Calculated properties

Q: What does r2SCAN meta-GGA give for Co5Al6 (Immm)?
A: The elastic modulus c11 is 320 GPa, the elastic modulus c12 is 81.9 GPa, the elastic modulus c13 is 46.1 GPa, the elastic modulus c22 is 308 GPa, the elastic modulus c23 is 86.1 GPa and the elastic modulus c33 is 313 GPa.

Q: What does r2SCAN meta-GGA give for LaCoGa₂ (Cmcm, No. 63)?
A: The elastic modulus c11 is 160 GPa, the elastic modulus c12 is 72.3 GPa, the elastic modulus c13 is 93.3 GPa, the elastic modulus c22 is 70.4 GPa, the elastic modulus c23 is 66.9 GPa and the elastic modulus c33 is 113 GPa.

Q: What does r2SCAN meta-GGA give for C15 MgZn₂?
A: The elastic modulus c11 is 122 GPa, the elastic modulus c12 is 50.5 GPa and the elastic modulus c44 is 57.5 GPa.

Task: estimate the r²SCAN+rVV10 result for CaIn₂SnTe₄ (P2/m, No. 10).
Answer: elastic modulus c44 28.4 GPa, elastic modulus c55 29.0 GPa, elastic modulus c66 15.2 GPa, elastic modulus c15 -8.0 GPa, elastic modulus c25 8.4 GPa and elastic modulus c35 0.3 GPa

Q: What does r²SCAN+rVV10 give for Y₄BiS₂ (Cmcm, No. 63)?
A: The elastic modulus c44 is 33.5 GPa, the elastic modulus c55 is 45.6 GPa and the elastic modulus c66 is 68.0 GPa.

Task: estimate the r2SCAN meta-GGA result for BaSr2Au2 (P21/m).
Answer: elastic modulus c46 1.1 GPa

Task: estimate the r2SCAN meta-GGA result for SrRh2Al3 (Cmcm).
Answer: elastic modulus c11 123 GPa, elastic modulus c12 88.1 GPa, elastic modulus c13 41.6 GPa, elastic modulus c22 155 GPa, elastic modulus c23 75.6 GPa and elastic modulus c33 244 GPa

Q: What does r2SCAN meta-GGA give for La₂MnScS₆ (P2₁/c, No. 14)?
A: The elastic modulus c11 is 96.5 GPa, the elastic modulus c12 is 57.5 GPa, the elastic modulus c13 is 55.2 GPa, the elastic modulus c22 is 120 GPa, the elastic modulus c23 is 52.9 GPa and the elastic modulus c33 is 140 GPa.

Q: What does r2SCAN meta-GGA give for TiVMn₂As₄ (P2/m, No. 10)?
A: The elastic modulus c44 is 47.3 GPa, the elastic modulus c55 is 84.6 GPa, the elastic modulus c66 is 89.8 GPa, the elastic modulus c15 is 0.8 GPa, the elastic modulus c25 is 1.0 GPa and the elastic modulus c35 is 2.0 GPa.

Q: What does r2SCAN meta-GGA give for Ca₂Ir₂Sn (Immm, No. 71)?
A: The elastic modulus c44 is 21.5 GPa, the elastic modulus c55 is 44.9 GPa and the elastic modulus c66 is 47.5 GPa.

Task: estimate the r2SCAN meta-GGA result for ScZrIrPt (F4̄3m, No. 216).
Answer: elastic modulus c11 191 GPa, elastic modulus c12 165 GPa and elastic modulus c44 56.7 GPa

Q: What does r²SCAN+U give for ZnVO(SeO₃)₂ (P2₁/c, No. 14)?
A: The elastic modulus c46 is 7.1 GPa.

Q: What does r²SCAN+rVV10 give for C₉H₇BrCuN₃O₂ (P1̄, No. 2)?
A: The elastic modulus c24 is 7.0 GPa, the elastic modulus c25 is -10.5 GPa, the elastic modulus c26 is -7.8 GPa, the elastic modulus c34 is 20.1 GPa, the elastic modulus c35 is -26.7 GPa and the elastic modulus c36 is -16.1 GPa.

Q: What does r2SCAN meta-GGA give for AgZn₂Ga (R3m, No. 160) (remark: elastically unstable)?
A: The elastic modulus c11 is 93.9 GPa, the elastic modulus c12 is 84.6 GPa, the elastic modulus c13 is 64.0 GPa, the elastic modulus c33 is 169 GPa, the elastic modulus c44 is 23.8 GPa and the elastic modulus c14 is 16.3 GPa.

Q: What does r²SCAN+rVV10 give for BiIn₃Te₄ (Immm, No. 71)?
A: The elastic modulus c11 is 80.3 GPa, the elastic modulus c12 is 36.4 GPa, the elastic modulus c13 is 32.2 GPa, the elastic modulus c22 is 74.4 GPa, the elastic modulus c23 is 28.0 GPa and the elastic modulus c33 is 74.7 GPa.

Q: What does r2SCAN meta-GGA give for La₂Sc₃In₄ (P2₁/c, No. 14)?
A: The elastic modulus c11 is 89.3 GPa, the elastic modulus c12 is 57.7 GPa, the elastic modulus c13 is 34.3 GPa, the elastic modulus c22 is 81.8 GPa, the elastic modulus c23 is 36.9 GPa and the elastic modulus c33 is 113 GPa.

Q: What does r2SCAN meta-GGA give for Na6Zn(SO4)4·2H2O (P-1)?
A: The elastic modulus c45 is 3.8 GPa, the elastic modulus c46 is 4.7 GPa and the elastic modulus c56 is 3.0 GPa.

Task: estimate the r2SCAN meta-GGA result for Sc2GeTe (R-3m).
Answer: elastic modulus c11 130 GPa, elastic modulus c12 39.3 GPa, elastic modulus c13 47.0 GPa, elastic modulus c33 120 GPa, elastic modulus c44 54.8 GPa and elastic modulus c14 14.5 GPa

Q: What does r²SCAN+U give for Mn₃Ti₃Sb₂O₁₆ (P1, No. 1)?
A: The elastic modulus c11 is 247 GPa, the elastic modulus c12 is 94.0 GPa, the elastic modulus c13 is 81.3 GPa, the elastic modulus c22 is 224 GPa, the elastic modulus c23 is 76.9 GPa and the elastic modulus c33 is 208 GPa.

Q: What does r²SCAN+U give for Ca₂Mn₂O₇ (P1̄, No. 2)?
A: The elastic modulus c11 is 189 GPa, the elastic modulus c12 is 55.4 GPa, the elastic modulus c13 is 56.1 GPa, the elastic modulus c22 is 167 GPa, the elastic modulus c23 is 39.5 GPa and the elastic modulus c33 is 131 GPa.

Q: What does r²SCAN+rVV10 give for Rb₃KAg₂Sb₂ (Pm, No. 6)?
A: The elastic modulus c46 is 5.1 GPa.

Task: estimate the r2SCAN meta-GGA result for Ti₂Al₆Si (C2/m, No. 12).
Answer: elastic modulus c46 9.2 GPa

Q: What does r2SCAN meta-GGA give for Sc₂GeP (Cmcm, No. 63)?
A: The elastic modulus c44 is 43.1 GPa, the elastic modulus c55 is 98.5 GPa and the elastic modulus c66 is 57.8 GPa.

Q: What does r²SCAN+rVV10 give for NbSe3 (P21/m)?
A: The elastic modulus c44 is 33.3 GPa, the elastic modulus c55 is 25.1 GPa, the elastic modulus c66 is 18.9 GPa, the elastic modulus c15 is 2.6 GPa, the elastic modulus c25 is 5.1 GPa and the elastic modulus c35 is 15.9 GPa.